With DFT (PBEsol), we obtain for Co2NiCu in R3m (+0.8% biaxial strain in the (10-10) plane) a near-Fermi-level density of states (DOS, window half-width ≈ 0.2 eV) of 0.882 states/eV per atom, an avg. Fermi velocity vF of 3.244 10⁵ m/s, a spin polarisation in the vicinity of the Fermi level of -60.36 %, a max. atomic spin moment ms of 1.609 Bohr magnetons, an E_strained − E_unstrained of 1.578 meV/atom and an average in-plane stress (tensile positive) of 2.997 GPa. With DFT-LDA, we obtain for MoTiN2 in P-6m2 (on the lattice of ZrTiN2) a near-Fermi-level density of states (DOS, window half-width ≈ 0.2 eV) of 0.690 states/eV per atom and an avg. Fermi velocity vF of 3.100 10⁵ m/s. Calculations on C54 TiSi2 in Fddd (at 2.5 GPa) with DFT (PBE) yield a near-Fermi-level density of states (DOS, window half-width ≈ 0.2 eV) of 0.367 states/eV per atom. Calculations on Sn2GePb7 in Imm2 with DFT (PBEsol) yield a near-Fermi-level density of states (DOS, window half-width ≈ 0.2 eV) of 0.230 states/eV per atom. With DFT (PBE), we obtain for PdAu in R-3m (under biaxial strain of +1.2% in the (10-10) plane) a near-Fermi-level density of states (DOS, window half-width ≈ 0.2 eV) of 0.678 states/eV per atom, an avg. Fermi velocity vF of 4.943 10⁵ m/s, an E_strained − E_unstrained of 2.520 meV/atom and an average in-plane stress (tensile positive) of 2.174 GPa. Calculations on Si5C3Ge2 in I-4m2 (under biaxial strain of -3% in the (001) plane) with GFN1-xTB (tight binding) yield a near-Fermi-level density of states (DOS, window half-width ≈ 0.2 eV) of 0.167 states/eV per atom. With AM05, we obtain for TiNbN2 in P4/mmm (uniaxial [001] strain of -1.6%) (remark: doubtful: the k-mesh, or the interpolation on it, may be too coarse) a near-Fermi-level density of states (DOS, window half-width ≈ 0.2 eV) of 0.449 states/eV per atom and an avg. Fermi velocity vF of 7.862 10⁵ m/s. With DFT (PBEsol), we obtain for a 2D form of WTiS3Se a near-Fermi-level density of states (DOS, window half-width ≈ 0.2 eV) of 0.506 states/eV per atom. Calculations on AuInSe2 in I4/mcm with DFT (PBE) (remark: doubtful) yield a near-Fermi-level density of states (DOS, window half-width ≈ 0.2 eV) of 0.230 states/eV per atom. With DFT (PBEsol), we obtain for Ta2Nb3As5 in C2/m (at 3 GPa) a near-Fermi-level density of states (DOS, window half-width ≈ 0.2 eV) of 0.594 states/eV per atom. With DFT (PBEsol), we obtain for a 2D form of WMoReS6 (uniaxial ΔL/L0 = -2.4% along the in-plane direction orthogonal to a shortest lattice vector) a near-Fermi-level density of states (DOS, window half-width ≈ 0.2 eV) of 0.698 states/eV per atom, an E_strained − E_unstrained of 5.109 meV/atom and a 2D uniaxial stress σ (positive in tension) of -1.790 N/m. With DFT (PBE), we obtain for PbZrNAs in P3m1 (at p = 1 GPa) a near-Fermi-level density of states (DOS, window half-width ≈ 0.2 eV) of 0.408 states/eV per atom and an avg. Fermi velocity vF of 7.061 10⁵ m/s. Calculations on RuCoNiSi6 in P3m1 (+2% biaxial strain in the (0001) plane) with DFT (PBEsol) yield a near-Fermi-level density of states (DOS, window half-width ≈ 0.2 eV) of 0.364 states/eV per atom, an E_strained − E_unstrained of 10.04 meV/atom and an average in-plane stress (tensile positive) of 5.487 GPa. With RPBE, we obtain for Hf2Ag in I4/mmm a near-Fermi-level density of states (DOS, window half-width ≈ 0.2 eV) of 0.418 states/eV per atom and an avg. Fermi velocity vF of 4.526 10⁵ m/s. With DFT (PBEsol), we obtain for W2AlN3 in Immm a near-Fermi-level density of states (DOS, window half-width ≈ 0.2 eV) of 0.258 states/eV per atom. Calculations on Hf3NbN4 in R-3m (under biaxial strain of -3% in the (0001) plane) with WC (remark: doubtful) yield a near-Fermi-level density of states (DOS, window half-width ≈ 0.2 eV) of 0.356 states/eV per atom.